Calculated properties

InAg₅F₈ [C2/m]; DFT-r2SCAN; elastic stiffness C46 0.2 GPa
AlCu₂SeS₂ [Cc]; DFT-r2SCAN; elastic stiffness C44 17.4 GPa; elastic stiffness C55 25.6 GPa; elastic stiffness C66 31.6 GPa; elastic stiffness C15 10.7 GPa; elastic stiffness C25 -11.0 GPa; elastic stiffness C35 -1.3 GPa
SrBi₂O₆Te [R3]; DFT-r2SCAN; elastic stiffness C11 90.4 GPa; elastic stiffness C12 57.6 GPa; elastic stiffness C13 17.3 GPa; elastic stiffness C33 19.7 GPa; elastic stiffness C44 26.5 GPa; elastic stiffness C14 -7.3 GPa
Ti4TaPd3 [Pmmm]; DFT-r2SCAN; elastic stiffness C44 62.6 GPa; elastic stiffness C55 49.3 GPa; elastic stiffness C66 77.6 GPa
C₈H₈B₂F₄ [P2₁/c]; r2SCAN+rVV10; elastic stiffness C11 16.6 GPa; elastic stiffness C12 12.9 GPa; elastic stiffness C13 10.9 GPa; elastic stiffness C22 17.6 GPa; elastic stiffness C23 10.3 GPa; elastic stiffness C33 18.8 GPa
ZrNiBi₂O₆ [P2₁/c]; r2SCAN+U; elastic stiffness C46 4.1 GPa
V₂Y₂O₇ [P-1]; r2SCAN+U; elastic stiffness C11 163 GPa; elastic stiffness C12 95.3 GPa; elastic stiffness C13 89.0 GPa; elastic stiffness C22 196 GPa; elastic stiffness C23 78.0 GPa; elastic stiffness C33 163 GPa
Ir₅Co [C2/m]; DFT-r2SCAN; elastic stiffness C11 544 GPa; elastic stiffness C12 211 GPa; elastic stiffness C13 219 GPa; elastic stiffness C22 677 GPa; elastic stiffness C23 150 GPa; elastic stiffness C33 644 GPa
GaVTiN [P-3m1]; DFT-r2SCAN; elastic stiffness C11 323 GPa; elastic stiffness C12 81.2 GPa; elastic stiffness C13 129 GPa; elastic stiffness C33 322 GPa; elastic stiffness C44 144 GPa; elastic stiffness C14 -4.1 GPa
Ti₃Tb₂Si₄ [P4₁2₁2]; DFT-r2SCAN; elastic stiffness C11 210 GPa; elastic stiffness C12 78.2 GPa; elastic stiffness C13 59.4 GPa; elastic stiffness C33 246 GPa; elastic stiffness C44 80.7 GPa; elastic stiffness C66 104 GPa
AuCuF₄ [P-1]; DFT-r2SCAN; elastic stiffness C24 -5.1 GPa; elastic stiffness C25 6.6 GPa; elastic stiffness C26 -3.2 GPa; elastic stiffness C34 -18.1 GPa; elastic stiffness C35 24.6 GPa; elastic stiffness C36 -5.8 GPa
Ni₁₈Bi₃AsS₁₆ [I4/mmm]; DFT-r2SCAN; elastic stiffness C11 185 GPa; elastic stiffness C12 115 GPa; elastic stiffness C13 88.0 GPa; elastic stiffness C33 195 GPa; elastic stiffness C44 57.1 GPa; elastic stiffness C66 61.8 GPa